First-principles data

At the r2SCAN meta-GGA level, ScMgIr2 intermetallic [Fm-3m, no. 225] shows a bulk modulus of 169 GPa. According to r2SCAN+U, the zinc nickel fluoride ZnNiF6 [R-3, no. 148] has a bulk modulus of 48 GPa. At the r2SCAN meta-GGA level, Ag7Sn intermetallic [Fm-3m, no. 225] shows a bulk modulus of 96 GPa. According to r2SCAN meta-GGA, the chromium aluminum boride Cr8Al3B6 [Cmmm, no. 65] has a bulk modulus of 180 GPa.